Compound, Symmetry, Case, Functional, Remark, Result
monoclinic calcium gallate, -, molybdenum-for-gallium substitution, "r2SCAN, against HSE06's band edges", -, distance of the deepest charge transition level from the closer band edge 2.13 eV
Ga7Te10, No. 155, antimony-for-tellurium substitution, "r2SCAN+rVV10, against HSE06's band edges", -, distance of the deepest charge transition level from the closer band edge 0.71 eV; donor depth below Ec 0.71 eV; dopant acceptor ionization energy EA − EV 1.09 eV
Mg2Ti3O8, No. 186, aluminum in an interstitial position, "r2SCAN, against HSE06's band edges", -, distance of the deepest charge transition level from the closer band edge 0.79 eV
barium pentatitanate, No. 14, copper in an interstitial position, "r2SCAN, against HSE06's band edges", -, distance of the deepest charge transition level from the closer band edge 1.44 eV
Ag2CdSiTeSe3, Cm, interstitial Ga, "r2SCAN+rVV10, against HSE06's band edges", -, distance of the deepest charge transition level from the closer band edge 0.09 eV
brownmillerite barium indate, -, nitrogen-for-oxygen substitution, "r2SCAN+rVV10, against HSE06's band edges", -, distance of the deepest charge transition level from the closer band edge 0.64 eV; donor depth below Ec 1.60 eV; acceptor level above the VBM 1.55 eV; classical capture barrier 0.22 eV; acceptor-related photoluminescence band maximum ħω_max 0.81 eV
CuGaTeSe, No. 24, nickel-for-copper substitution, "r2SCAN+rVV10, against HSE06's band edges", -, distance of the deepest charge transition level from the closer band edge 0.38 eV; donor depth below Ec 0.84 eV; acceptor level above the VBM 1.06 eV; classical capture barrier 1.44 eV; acceptor-related photoluminescence band maximum ħω_max 0.75 eV
RbYS2, No. 166, phosphorus-for-sulfur substitution, "r2SCAN+rVV10, against HSE06's band edges", -, distance of the deepest charge transition level from the closer band edge 1.36 eV; donor depth below Ec 2.48 eV; acceptor level above the VBM 1.36 eV
Ba2CaO3, No. 164, fluorine in an interstitial position, "r2SCAN, against HSE06's band edges", -, distance of the deepest charge transition level from the closer band edge 1.21 eV; acceptor level above the VBM 1.21 eV
Ag2CuPSe4, No. 82, aluminum in an interstitial position, "r2SCAN, against HSE06's band edges", -, distance of the deepest charge transition level from the closer band edge 0.62 eV
SrSI, No. 12, phosphorus-for-sulfur substitution, "r2SCAN+rVV10, against HSE06's band edges", -, distance of the deepest charge transition level from the closer band edge 1.81 eV; donor depth below Ec 2.42 eV; dopant acceptor ionization energy EA − EV 1.87 eV
In4Sn3O12, No. 2, sulfur in an interstitial position, "r2SCAN, against HSE06's band edges", -, distance of the deepest charge transition level from the closer band edge 1.21 eV
ordered Sn0.75Ge0.25O2, No. 71, nickel in an interstitial position, "r2SCAN, against HSE06's band edges", -, distance of the deepest charge transition level from the closer band edge 0.90 eV
praseodymium niobate, No. 15, hydrogen in an interstitial position, "r2SCAN+rVV10, against HSE06's band edges", 4f levels left out, distance of the deepest charge transition level from the closer band edge 1.32 eV; donor depth below Ec 1.32 eV; acceptor level above the VBM 3.93 eV; formation energy of H_i⁺ at the VBM -2.13 eV
Ti3W2O12, No. 60, cadmium in an interstitial position, "r2SCAN, against HSE06's band edges", -, distance of the deepest charge transition level from the closer band edge 0.36 eV
W3MoSe8, P-6m2, Nb on W's site, "r2SCAN+rVV10, against HSE06's band edges", -, distance of the deepest charge transition level from the closer band edge 0.24 eV; EA − EV for Nb 0.24 eV